{"formula": "K8Pr6Se3S12", "sg": "P2", "xc": "r2SCAN+rVV10 with independent particles and HSE06's gap, at long wavelengths", "static birefringence Δn (IPA)": 0.300, "long-wavelength refractive index (IPA)": 2.23}
{"formula": "PtVO4", "sg": "Cmmm", "case": "temperature: 300", "xc": "r2SCAN+U", "remark": "without scattering by spins", "phonon thermal conductivity κph in the direction where it is highest, from the Boltzmann equation with r2SCAN+U at 300 K [W/(m·K)]": 78.54, "directionally averaged isotopically pure lattice thermal conductivity κ_lat at 300 K from the Boltzmann transport equation with r²SCAN+U [W/(m·K)]": 49.90, "κph,a (300 K, r2SCAN+U BTE) [W/(m·K)]": 33.84, "b-axis lattice thermal conductivity κl at T = 300 K from Boltzmann transport theory at the r²SCAN+U level [W/(m·K)]": 36.25, "r²SCAN+U Boltzmann transport lattice thermal conductivity κ_lat along [001] at 300 K [W/(m·K)]": 78.54}